Calculated properties

Q: What does r2SCAN meta-GGA give for a neutral hydrogen interstitial in CsTe2O6 (space group Fd-3m, No. 227) (36-atom cell, from the pure elements) (remark: doubtful: the cells may differ in a second way, such as a distortion that only some of them made, so their differences needn't come from the stated change)?
A: The defect formation energy is -0.10 eV.

Q: What does GGA-PBEsol give for Cu2Al2S3Te (space group C2, No. 5)?
A: The elastic-constant Debye temperature TD is 339.6 K.

Q: What does HSE12 give for the (110) surface of CrNi5 (space group P4/mmm) (8.6 Å film)?
A: The DOS near EF (about ±0.2 eV) is 0.169 states/eV per atom, the spin polarization near EF is 1.21 % and the highest spin magnetic moment among all atomic sites is 4.069 μ_B.

Task: estimate the MACE-MPA-0 (machine-learned potential) result for zirconium replacing bismuth in CaBi2O4 (space group C2/m, No. 12) (1 in 8).
Answer: energy of substitution -4.59 eV

Q: What does r2SCAN+rVV10 give for a (101)-oriented Ru2Co3Al5 surface (space group P4/mmm, No. 123) (11.3 Å film)?
A: The surface formation energy is 3.19 J/m2.

Task: estimate the HSEsol+SOC result for LaOs2GaCuC (space group P4mm, No. 99) (remark: doubtful: it includes the strain energy of another functional's geometry).
Answer: excess enthalpy over a mechanical mixture of P4/mmm LaOs2Ga2C and P4/mmm LaOs2Cu2C -82.93 meV per atom

Task: estimate the r2SCAN meta-GGA result for Ti4Fe4Co3IrIn4 (space group P-43m).
Answer: density 9.282 g/cm^3, average distance from each atom to its closest neighbor 2.601 Å, lattice parameter a 6.059 Å, mean nearest-neighbour (NN) distance of iridium for a coordination number of 8 2.658 Å and mean nearest-neighbour (NN) distance of cobalt for a coordination number of 8 2.612 Å

Task: estimate the HSE06 hybrid DFT result for a (001)-oriented Au8Zn2Sn surface (space group C2/m, No. 12) (12.8 Å film).
Answer: computed electronic band gap 0.00 eV

Q: What does HSE06+D3(BJ) give for a sheet of V2Sn3Se10 (space group C2/m) (1 layer)?
A: The highest spin magnetic moment among all atomic sites is 1.446 μ_B.

Q: What does HISS give for a (010)-oriented Cu2GeO3 surface (space group Cc, No. 9) (15.9 Å film) (remark: doubtful: the cells may differ in a second way, such as a distortion that only some of them made, so their differences needn't come from the stated change)?
A: The ionisation energy is 6.89 eV.

Task: estimate the HSE06 hybrid DFT result for the (010) surface plane of scandium dioxide (ScO2) (space group C2/m, No. 12) (6.7 Å film).
Answer: surface formation energy 1.42 J/m2

Q: What does DFT-LDA give for a (110)-oriented IrCo2Al surface (space group P4/mmm, No. 123) (3.7 Å film)?
A: The DOS near EF (about ±0.2 eV) is 1.630 states/eV per atom, the spin polarization near EF is -46.65 % and the highest spin magnetic moment among all atomic sites is 1.159 μ_B.

Task: estimate the r2SCAN meta-GGA result for a (11-20)-oriented FeCo5Pd2 surface (space group P3m1, No. 156) (5.1 Å film).
Answer: work function Φ 4.58 eV

Q: What does r2SCAN meta-GGA give for Fe substituting for Mn (next to 1 Ag, 5 Mn and 8 Pd) in Mn4Pd5Ag (space group P4/mmm) (25% Fe) (remark: not the ground state)?
A: The lattice parameter a is 2.956 Å, the c-axis length is 17.22 Å, the average bond length at the dopant site (14 nearest neighbors) is 2.823 Å and the volumetric strain based on volume per atom is -1.333 %.

Task: estimate the GGA-PBEsol result for a neutral nitrogen-site vacancy (site 2 of 4) in Zr8CN7 (space group P4/mmm, No. 123) (32-atom cell, from the pure elements).
Answer: defect formation energy 3.61 eV

Task: estimate the PET-OMat-S (machine-learned potential) result for a (001)-oriented Ti2NbSn surface (space group Cmcm, No. 63) (9.4 Å film).
Answer: surface formation energy 1.66 J/m2

Task: estimate the r2SCAN meta-GGA result for SrMg6Zn4 (space group P-6m2, No. 187).
Answer: lattice parameter a 7.722 Å and c-axis length 4.503 Å

Task: estimate the HSE06+D3(BJ) result for Cl substituting for S (site 2 of 2) in TiSn4S2Se8 (space group P3m1) (1 in 6) (remark: doubtful: it includes the strain energy of another functional's geometry).
Answer: energy of substitution 0.15 eV

Task: estimate the PET-MAD-S 1.6 (machine-learned potential) result for a (11-20)-oriented wurtsalt ZnZrN2 surface (space group P3m1, No. 156) (4.9 Å film).
Answer: surface formation energy 1.72 J/m2

Q: What does r2SCAN meta-GGA give for Pt6Ir4AlCo (space group Amm2) (remark: not the ground state)?
A: The DOS near EF (about ±0.4 eV) is 0.980 states/eV per atom, the spin polarization near EF is -5.57 % and the highest spin magnetic moment among all atomic sites is 2.176 μ_B.

Q: What does r2SCAN meta-GGA give for a (001)-oriented V2MnPd6 surface (space group C2/m, No. 12) (7.7 Å film)?
A: The surface formation energy is 1.69 J/m2.

Task: estimate the HSE06 hybrid DFT result for Ta4CdRh11 (space group P4/mmm, No. 123) (middle pair) (remark: doubtful: it includes the strain energy of another functional's geometry).
Answer: energy of the pair relative to the two isolated defects 0.163 eV

Task: estimate the PET-OMat-S (machine-learned potential) result for Pb8SeS5Te2 (space group Fmm2, No. 42).
Answer: maximum phonon frequency at Γ (simulation cell) 208.9 1/cm

Q: What does r2SCAN meta-GGA give for a neutral hydrogen interstitial in Ca3Mg2Ga4 (space group C2/m, No. 12) (27-atom cell, from the pure elements)?
A: The defect formation energy is -0.31 eV.

Q: What does r2SCAN meta-GGA give for gallium replacing cadmium in Sr2CdO3 (space group Imm2, No. 44) (1 in 5) (remark: doubtful: it includes the strain energy of another functional's geometry)?
A: The energy of substitution is -0.47 eV.

Q: What does r2SCAN meta-GGA give for fluorine replacing oxygen in barium ruthenate (BaRuO3) (space group P63mc, No. 186) (8.33% F) (remark: doubtful: the cells may differ in a second way, such as a distortion that only some of them made, so their differences needn't come from the stated change)?
A: The DOS near EF (about ±0.4 eV) is 0.508 states/eV per atom.

Q: What does PET-MAD-S 1.6 (machine-learned potential) give for the (10-10) surface of CaMg3 (space group P63/mmc) (11.7 Å film)?
A: The surface formation energy is 0.62 J/m2.

Task: estimate the mBEEF result for a (100)-oriented CrNi4 surface (space group I4/m, No. 87) (8.3 Å film) (remark: doubtful).
Answer: work function Φ 4.70 eV

Q: What does GGA-PBEsol give for a (001)-oriented PbFCl-type NdSF surface (13.6 Å film) (remark: doubtful: the run may have ended in a false, metastable or unconverged electronic or spin state)?
A: The surface formation energy is 1.04 J/m2.

Task: estimate the GGA-PBEsol result for a neutral Cr vacancy in CrGa4 (space group Im-3m) (25-atom cell, Ga-rich).
Answer: defect formation energy 2.39 eV

Q: What does DFT-LDA give for a neutral nickel antisite on the silver site in NiAgIn4 (space group P4/mmm, No. 123) (24-atom cell, from the pure elements) (remark: doubtful: it includes the strain energy of another functional's geometry)?
A: The defect formation energy is 0.09 eV.

Q: What does PBEsol+SOC give for Ba2TbSbO6 (space group Fm-3m) (remark: doubtful)?
A: The highest spin magnetic moment among all atomic sites is 5.724 μ_B and the largest absolute orbital contribution to an atom's magnetic moment is 1.170 μ_B.